Computed values

| Crystal | System | Functional | Remark | Result |
|---|---|---|---|---|
| reaction MoI4(g) + SiH2Cl2(g) → Mo(SiHCl2)I3(g) + HI(g) | - | PBE0-D3(BJ)//ωB97X-D3(BJ) (ωB97X-V for some structures) | not checked against measurements | transition-state enthalpy relative to the separated reactants at 298 K for the triplet pathway 91.3 kJ/mol |
| the gas-phase protolysis Ga(CH3)I2 + HI → GaI3 + CH4 | - | CCSD(T)//ωB97X-D3(BJ) | the same calculation in ωB97M-V missed its lab check on activation energies; its basis overbinds saddles with such heavy atoms, so the barrier is probably too low | activation enthalpy at 298 K relative to the separated reactants on the singlet surface 50.2 kJ/mol |
| homogeneous gas reaction in which IrCl(CO)3 oxidatively adds SiH2Cl2 to afford IrH(SiHCl2)Cl(CO)3 | - | ωB97M-V//ωB97X-D3(BJ) | this method missed its lab check on activation energies | activation enthalpy at 298 K relative to the separated reactants on the singlet surface 15.0 kJ/mol |
| Ti(CH3)Cl3 + H2O2 → Ti(OOH)Cl3 + CH4 (gas-phase protonolysis) | - | CCSD(T)//ωB97X-D3(BJ) | the same calculation in ωB97M-V missed its lab check on activation energies; its basis overbinds saddles with such heavy atoms, so the barrier is probably too low | activation enthalpy at 298 K relative to the separated reactants on the singlet surface 24.5 kJ/mol |
| the gas-phase abstraction Cu(P(CH3)3)(acac) + H → Cu(P(CH2)(CH3)2)(acac) + H2 | acac: acetylacetonate | r2SCAN-D4//ωB97X-D3(BJ) | the same calculation in ωB97M-V missed its lab check on activation energies | enthalpy barrier at 298 K with respect to the free reactants on the doublet potential energy surface -1.0 kJ/mol |
| gas-phase protolysis Ru(CH3)Cp(CO)2 + HI → Ru(CH3)I(CO)2 + CpH | - | r2SCAN-D4//ωB97X-D3(BJ) | the same calculation in ωB97M-V missed its lab check on activation energies | activation enthalpy at 298 K relative to the separated reactants on the singlet surface 97.3 kJ/mol |
| Mo(CH3O)Cl4 + CH3OH → Mo(CH3O)2Cl3 + HCl (gas-phase protonolysis) | - | r2SCAN-D4//ωB97X-D3(BJ) | the same calculation in ωB97M-V missed its lab check on activation energies; the saddle lies below the separated products | enthalpy barrier at 298 K with respect to the free reactants on the doublet potential energy surface -29.2 kJ/mol |
| gas-phase oxidative addition Mo(EtCp)2 + CH4 → MoH(EtCp)2(CH3) | - | PBE0-D3(BJ)//ωB97X-D3(BJ) | the same calculation in ωB97M-V missed its lab check on activation energies | activation enthalpy at 298 K relative to the separated reactants on the singlet surface 54.1 kJ/mol |
| gas-phase protolysis Rh(EtCp)(cod) + HCl → Rh(cod)Cl + EtCpH | EtCpH: 1-ethylcyclopentadiene, cod: 1,5-cyclooctadiene | ωB97M-V//ωB97X-D3(BJ) | this method missed its lab check on activation energies; the saddle lies below the separated products | activation enthalpy at 298 K relative to the separated reactants on the singlet surface 70.8 kJ/mol |
| the gas-phase protolysis Sn(N(CH3)2)4 + N2H4 → Sn(N(CH3)2)3(NH2NH) + HN(CH3)2 | - | r2SCAN-D4//ωB97X-D3(BJ) | the same calculation in ωB97M-V missed its lab check on activation energies | activation enthalpy at 298 K relative to the separated reactants on the singlet surface 11.9 kJ/mol |
| vapor-phase conversion of ZrCl4 to Zr(CH3CH(CH3)O)Cl3 by protonolysis with CH3CH(CH3)OH (byproduct HCl) | - | CCSD(T)//ωB97X-D3(BJ) | the same calculation in ωB97M-V missed its lab check on activation energies; its basis overbinds saddles with such heavy atoms, so the barrier is probably too low | activation enthalpy at 298 K relative to the separated reactants on the singlet surface -10.6 kJ/mol |
| RuCl2(CO)3 + CH3OH → Ru(CH3O)Cl(CO)3 + HCl (gas-phase protonolysis) | - | PW6B95-D3(BJ)//ωB97X-D3(BJ) (ωB97X-V for some structures) | the same calculation in ωB97M-V missed its lab check on activation energies; the saddle lies below the separated products | activation enthalpy at 298 K relative to the separated reactants on the singlet surface 26.4 kJ/mol |
| ligand-exchange pathway from VOCl3 + SiH2I2 to VOCl2I + SiH2ClI in the gas phase | - | PBE0-D3(BJ)//ωB97X-D3(BJ) | not checked against measurements | activation enthalpy at 298 K relative to the separated reactants on the singlet surface 84.0 kJ/mol |
| gas-phase abstraction Ni(Me-amd)2 + H → Ni(CH3NC(CH3)NCH2)(Me-amd) + H2 | Me-amd: N,N'-dimethylacetamidinate | PW6B95-D3(BJ)//ωB97X-D3(BJ) | the same calculation in ωB97M-V missed its lab check on activation energies; spin-contaminated | enthalpy barrier at 298 K with respect to the free reactants on the doublet potential energy surface -16.6 kJ/mol |
| gas-phase abstraction Cu(P(CH3)3)(acac) + CH3 → Cu(P(CH2)(CH3)2)(acac) + CH4 | acac: acetylacetonate | r2SCAN-D4//ωB97X-D3(BJ) | the same calculation in ωB97M-V missed its lab check on activation energies | enthalpy barrier at 298 K with respect to the free reactants on the doublet potential energy surface 31.8 kJ/mol |
| GeH4 + HBr → GeH3Br + H2 (gas-phase protonolysis) | - | PBE0-D3(BJ)//ωB97X-D3(BJ) | the same calculation in ωB97M-V missed its lab check on activation energies | activation enthalpy at 298 K relative to the separated reactants on the singlet surface 144.7 kJ/mol |